First-principles data

formula	space group	method	electrons per atom (filled shells, Ga 4s)	band centre from the Fermi level (filled shells, Ga 4s) [eV]	electrons per atom (filled shells, Ga 4p)	band centre from the Fermi level (filled shells, Ga 4p) [eV]
Cu4 Ga2 Y1 Zn1	R-3m	r2SCAN	1.3	-6.92	2.9	-3.17